DFT results

## cesium magnesium tin silicide (Cs4Mg2SnSi) in Amm2
PBE0-1/3 results
theoretical band gap: 1.6 eV

## TiMo3Se6Te2 in Imm2, at 8 GPa
r²SCAN+rVV10 results
theoretical band gap: 0.0 eV

## paraelectric barium aluminum oxide, +1.2% biaxial strain in the (0001) plane
PBE0 results
theoretical band gap: 6.2 eV
observed: unstrained BaAl2O4 (P63): band gap = 5.8 eV (approximate)

## Ti2VAu in P4/mmm
HSE06 results
theoretical band gap: 0.0 eV

## TaNbIr10 in C2/m
r²SCAN+SOC results
theoretical band gap: 0.0 eV

## In2AlB2N5 in R3m
MS0 results
theoretical band gap: 0.9 eV

## FePt2Ni intermetallic in P4/mmm, +1.5% biaxial strain in the (001) plane, other dimensions held
LDA results
theoretical band gap: 0.0 eV

## Sn2HfSe5S in Cm
HSE06+D3(BJ) results
theoretical band gap: 0.9 eV

## AlNbO4 (aluminum orthoniobate) in P21212, +1% biaxial strain in the (100) plane
DSH results
theoretical band gap: 4.5 eV

## Al2TeS4 in C2/m, +3% shear strain between [010] and [100]
DSH results
theoretical band gap: 2.9 eV

## α-PbO in P4/nmm
vdW-DF-cx results
theoretical band gap: 1.2 eV
observed: band gap = 1.96 eV (α, direct)

## calcium tungsten oxide (CaW2O6) in P-31m
HSE06 results
theoretical band gap: 0.0 eV

## Ni3CuSn3 intermetallic in Cm
HSE06 results
theoretical band gap: 0.0 eV

## scandium indium gallium nitride (Sc2InGa2N5) in I4mm
HSE06 results
theoretical band gap: 1.4 eV

## ordered Sr0.75Ca0.25Se in Pm-3m, +1.12% shear strain between [110] and [001]
PBEsol results
theoretical band gap: 2.0 eV

## Ge10H16O5 in P1, at 2 GPa
rVV10 results
theoretical band gap: 2.7 eV

## LiNbIrGa intermetallic in F-43m
HSE12 results
theoretical band gap: 1.3 eV

## Cd2PtSn intermetallic in Cmc21, +1% uniaxial strain along [001]
MVS results
theoretical band gap: 0.0 eV

## molybdenum tin telluride (MoSnTe4) in Cmc21
HSE06 results
theoretical band gap: 0.0 eV

## NpSn3 in P4/mmm, +1% biaxial strain in the (100) plane
HISS results
theoretical band gap: 0.0 eV
observed: unstrained NpSn3 (Pm-3m): band gap = 0 eV (a metal, no gap)

## hafnium zirconium sulfide (HfZr2S6) in P-31m
PBE0 results
theoretical band gap: 2.4 eV

## Li2AuTaSe2S2 in Fmm2, on the lattice of Li2AgTaSe2S2
r²SCAN0 results
theoretical band gap: 2.1 eV

## lithium ruthenium oxide (LiRuO3) in R3c
AM05 results
theoretical band gap: 0.0 eV

## scandium tin nitride (ScSn2N3) in P-3m1
LDA results
theoretical band gap: 0.0 eV